Computed values

According to B3LYP, spinel ZnGa2O4 (space group Fd-3m) (remark: the highest of several) has a LO phonon at Γ of 659 cm⁻¹. When CdS (P63mc) is measured, the zone-centre LO phonon is 300 cm⁻¹ (infrared reflectivity). At the r2SCAN+rVV10 level, wurtzite cadmium sulfide (space group P63mc) (remark: the highest of several in any direction) shows a LO phonon at Γ of 298 cm⁻¹. According to r2SCAN+rVV10, zircon-type thulium phosphate (remark: the highest of several in any direction) has a LO phonon at Γ of 1200 cm⁻¹. According to r2SCAN0, 1T-zirconium disulfide (remark: the highest of several in any direction) has a LO phonon at Γ of 366 cm⁻¹.